formula & symmetry & system & theory & strain energy E$_{s}$ [meV/atom] & average in-plane stress (tensile positive) [GPa] \\
\hline
Ti$_{3}$Cu$_{2}$Al$_{2}$ & No. 107 & -3% equibiaxial strain in (001) & MACE-MPA-0 (machine-learned potential) & 11.80 & -4.104 \\